{"formula": "polar orthorhombic zirconia", "case": "Ni interstitial (Ni_i)", "xc": "r2SCAN", "r_min(Ni–O), charge state q = +4 [angstrom]": 1.83, "r_min(Ni–O), charge state q = +3 [angstrom]": 1.82, "r_min(Ni–O), charge state q = +2 [angstrom]": 1.91, "r_min(Ni–O), charge state q = -2 [angstrom]": 1.99}